Simulation summary

* hexagonal URu3B2 (P6/mmm): r²SCAN net magnetic moment μ 0.22 μ_B/atom
* Tl3AlF6 (R-3): r2SCAN+rVV10 net magnetic moment μ 0.00 μ_B/atom
* Mn2Co4GaAs (P4/mmm): r²SCAN net magnetic moment μ 1.26 μ_B/atom
* TbB2C (Pbam): PBE (remark: 4f moments left out) net magnetic moment μ 0.00 μ_B/atom
* hexagonal CaHgIn (P63/mmc): r²SCAN net magnetic moment μ 0.00 μ_B/atom
* monoclinic Cs2Al4O7 (C2/m): r²SCAN net magnetic moment μ 0.00 μ_B/atom
* Al(OH)3 (P212121): r²SCAN net magnetic moment μ 0.00 μ_B/atom
* monoclinic RhBiSb (P21/c): r²SCAN net magnetic moment μ 0.00 μ_B/atom
* CdV2SBr4 (P-3m1): r2SCAN+rVV10 net magnetic moment μ 0.00 μ_B/atom
* tetragonal Mn2FeO4Br (P4/nmm): PBE net magnetic moment μ 0.62 μ_B/atom
* Ni2MnSe3 (P-6m2): r2SCAN+rVV10 net magnetic moment μ 0.00 μ_B/atom
* tetragonal zinc manganite (ZnMn2O4) (I41/a): PBE net magnetic moment μ 0.00 μ_B/atom
* tetragonal ThTiO4 (I41/a): r²SCAN net magnetic moment μ 0.00 μ_B/atom
* Ca2BiO2(AsO4) (Cmc21): r²SCAN net magnetic moment μ 0.00 μ_B/atom
* rhombohedral Ta3Nb3InSn (R3): PBE net magnetic moment μ 0.00 μ_B/atom
* LaGd3O4Br4 (Amm2): r2SCAN+D3 net magnetic moment μ 0.00 μ_B/atom
* orthorhombic PbSbO2I (Cmmm): vdW-DF-cx net magnetic moment μ 0.00 μ_B/atom
* RbTlO2 (R-3m): HSE06 net magnetic moment μ 0.00 μ_B/atom
* hexagonal Fe3Co3SiP2 (P-62m): r²SCAN net magnetic moment μ 0.95 μ_B/atom
* rhombohedral LiTlO (R-3m): rev-vdW-DF2 net magnetic moment μ 0.00 μ_B/atom
* tetragonal manganese(II) oxide (MnO) (I-4m2): r2SCAN+U net magnetic moment μ 0.00 μ_B/atom
* RbSbSe2 (P-1): r2SCAN+rVV10 net magnetic moment μ 0.00 μ_B/atom
* monoclinic Cr3VCl2F6 (C2/m): r2SCAN+rVV10 net magnetic moment μ 0.58 μ_B/atom
* rhombohedral Lu2I3Cl3 (R32): r2SCAN+rVV10 net magnetic moment μ 0.00 μ_B/atom
* Cs2LuAuBr6 (Fm-3m): HSE06 net magnetic moment μ 0.00 μ_B/atom
* monoclinic P2NBrCl6 (C2/c): r2SCAN+D4 net magnetic moment μ 0.00 μ_B/atom
* orthorhombic FeRuO3F2 (Amm2): r²SCAN net magnetic moment μ 0.00 μ_B/atom
* rhombohedral W2Fe5Al3 (R-3m): r²SCAN net magnetic moment μ 0.13 μ_B/atom
* K3LaI3Br3 (R3): r2SCAN+rVV10 net magnetic moment μ 0.00 μ_B/atom
* orthorhombic Pr3Cr4Si6C2 (Cmmm): PBE (remark: 4f moments left out) net magnetic moment μ 0.00 μ_B/atom
* cubic FeRhTe (F-43m): r²SCAN net magnetic moment μ 0.00 μ_B/atom
* tetragonal Ti4TaSi3 (I4/mcm): PBE net magnetic moment μ 0.00 μ_B/atom